Computed values

| Formula | System | Functional | Remark | Result |
|---|---|---|---|---|
| gaseous BCl3(NH3)⁺ | doublet, cation of: amminetrichloroboron | ωB97X-D3(BJ) | - | maximum Hirshfeld atomic spin population for Cl 0.49; Hirshfeld spin on the ammonia ligand 0.00 |
| gaseous ZrCl3I⁺ | doublet, cation of: trichloroiodozirconium | ωB97X-D3(BJ) | - | maximum Hirshfeld atomic spin population for Cl 0.10; integrated spin density on the I atom (Hirshfeld partitioning) 0.89 |
| gaseous ZrCl4(thf)⁻ | doublet, anion of: tetrachloro(tetrahydrofuran)zirconium | ωB97X-D3(BJ) | - | maximum Hirshfeld atomic spin population for Cl 0.05; Hirshfeld spin population on the tetrahydrofuran ligand 0.04 |
| gaseous BCl2(OSiH3)⁺ | doublet, cation of: dichloro(siloxy)borane | ωB97X-D3(BJ) | - | maximum Hirshfeld atomic spin population for Cl 0.40; Hirshfeld spin population on the siloxo ligand 0.57 |
| gaseous HfCl3(dmp)⁺ | doublet, cation of: trichloro(3-dimethylaminopropyl)hafnium | ωB97X-D3(BJ) | - | maximum Hirshfeld atomic spin population for Cl 0.04; Hirshfeld spin population on the 3-dimethylaminopropyl ligand 0.83 |
| gaseous SbCl2(SH)⁻ | doublet, anion of: dichloro(sulfanyl)antimony | ωB97X-D3(BJ) | - | maximum Hirshfeld atomic spin population for Cl 0.05; Hirshfeld spin population on the sulfanyl ligand 0.10 |
| gaseous SnCl2(OiPr) | name: dichloro(isopropoxo)tin | ωB97X-D3(BJ) | - | maximum Hirshfeld atomic spin population for Cl 0.14; Hirshfeld spin population (N_α − N_β) of the iPrO moiety 0.17 |
| gaseous HfCl4(C2H4)⁻ | doublet, anion of: tetrachloro(ethylene)hafnium | ωB97X-D3(BJ) | - | maximum Hirshfeld atomic spin population for Cl 0.03; Hirshfeld spin population on the ethylene ligand 0.64 |
| gaseous ZrCl3(Me-amd)⁺ | doublet, cation of: trichloro(N,N'-dimethylacetamidinato)zirconium | ωB97X-D3(BJ) | - | maximum Hirshfeld atomic spin population for Cl 0.01; Hirshfeld spin population on the N,N'-dimethylacetamidinato ligand 0.97 |
| gaseous SnCl3(SMe)⁻ | doublet, anion of: trichloro(methanethiolato)tin | ωB97X-D3(BJ) | - | maximum Hirshfeld atomic spin population for Cl 0.20; Hirshfeld spin population on the methanethiolato ligand 0.09 |
| gaseous TiCl4(PMe3)⁺ | doublet, cation of: tetrachloro(trimethylphosphine)titanium | ωB97X-D3(BJ) | - | maximum Hirshfeld atomic spin population for Cl 0.05; Hirshfeld spin population of coordinated trimethylphosphine 0.84 |
| gaseous SiCl3(dmp)⁺ | doublet, cation of: trichloro(3-dimethylaminopropyl)silane | ωB97X-D3(BJ) | - | maximum Hirshfeld atomic spin population for Cl 0.01; Hirshfeld spin population on the 3-dimethylaminopropyl ligand 0.99 |
| gaseous TaCl4(NEtMe)⁺ | doublet, cation of: tetrachloro(ethylmethylamido)tantalum | ωB97X-D3(BJ) | the ion is at best metastable | maximum Hirshfeld atomic spin population for Cl 0.06; sum of Hirshfeld atomic spin populations over the ethylmethylamido ligand 0.90 |
| gaseous SiCl3I⁺ | doublet, cation of: trichloroiodosilane | ωB97X-D3(BJ) | - | maximum Hirshfeld atomic spin population for Cl 0.07; integrated spin density on the I atom (Hirshfeld partitioning) 0.92 |
| gaseous CoCl2(NMe3) | name: dichloro(trimethylamine)cobalt | ωB97X-D3(BJ) | - | maximum Hirshfeld atomic spin population for Cl 0.13; Hirshfeld spin population on the trimethylamine ligand 0.09 |
| gaseous TaCl4(OAc)⁺ | doublet, cation of: (acetato)tetrachlorotantalum | ωB97X-D3(BJ) | - | maximum Hirshfeld atomic spin population for Cl 0.55; Hirshfeld spin population on the acetato ligand 0.00 |
| gaseous MoCl3(NEtMe)⁻ | quartet, anion of: trichloro(ethylmethylamido)molybdenum | ωB97X-D3(BJ) | - | maximum Hirshfeld atomic spin population for Cl 0.14; sum of Hirshfeld atomic spin populations over the ethylmethylamido ligand 0.10 |
| gaseous TiCl3(OMe)⁺ | doublet, cation of: trichloro(methoxo)titanium | ωB97X-D3(BJ) | - | maximum Hirshfeld atomic spin population for Cl 0.50; Hirshfeld spin population of the methoxide ligand 0.00 |
| gaseous YCl3(OMe2)⁻ | doublet, anion of: trichloro(dimethyl ether)yttrium | ωB97X-D3(BJ) | - | maximum Hirshfeld atomic spin population for Cl 0.02; Hirshfeld spin population on the dimethyl ether ligand 0.12 |
| gaseous MoCl4Br⁻ | triplet, anion of: bromotetrachloromolybdenum | ωB97X-D3(BJ) | - | maximum Hirshfeld atomic spin population for Cl 0.11; integrated spin density on the Br atom (Hirshfeld partitioning) 0.10 |
| gaseous MoCl2(OH)⁻ | quintet, anion of: dichloro(hydroxo)molybdenum | ωB97X-D3(BJ) | - | maximum Hirshfeld atomic spin population for Cl 0.14; sum of Hirshfeld spin populations on O and H of the hydroxo ligand 0.14 |
| gaseous SnCl3(NSi2H6)⁻ | doublet, anion of: trichloro(disilylamido)tin | ωB97X-D3(BJ) | - | maximum Hirshfeld atomic spin population for Cl 0.20; Hirshfeld spin population on the disilylamido ligand 0.05 |
| gaseous GaCl2(NHtBu)⁻ | doublet, anion of: (tert-butylamido)dichlorogallium | ωB97X-D3(BJ) | - | maximum Hirshfeld atomic spin population for Cl 0.11; Hirshfeld spin population on the tert-butylamido ligand 0.11 |
| gaseous NiCl2(OH2)⁺ | doublet, cation of: aquadichloronickel | ωB97X-D3(BJ) | - | maximum Hirshfeld atomic spin population for Cl -0.30; Hirshfeld spin population on the aqua ligand 0.05 |